First-principles data

clean copper (100) surface, ordered monolayer of the phosphonic acid C6H7O3P (R-PO(OH)2 → RPO3* + H2, R = phenyl), molecules packed at 3.94 per nm², 2 to a cell by BEEF-vdW on rev-vdW-DF2 geometries (remark: not checked against measurements) => reaction energy per molecule relative to the uncoated surface and gas-phase molecules (negative = favorable) -1.14 eV, surface work function prior to functionalisation 4.74 eV